With r2SCAN+rVV10, we obtain for S-substituted amorphous InGaZnO4 (7.7 O/nm² replaced, initially bare surface) (simulation cell with a 1.16 nm² cross-section parallel to the surface) (remark: a rebuilt layer, which a real surface needn't reach; from a provisional projection; one patch of a glass that a learned potential made; the slab may be too thin) an initial mean ICOHP of intact Ga–O backbonds, surface Ga later bonded to 1 added S of -5.81 eV and a post-modification mean ICOHP of surviving back bonds to O at surface Ga bonded to 1 added S of -5.59 eV. Calculations on initially bare rutile TiO2(110), after replacing 0.9 O per nm² by S (1.15 nm² cell) with r2SCAN+rVV10 (remark: from a provisional projection; sensitive to the slab's thickness) yield an initial mean ICOHP of intact Ti–O backbonds, surface Ti later bonded to 1 added S of -3.78 eV and a post-modification mean ICOHP of surviving back bonds to O at surface Ti bonded to 1 added S of -3.86 eV.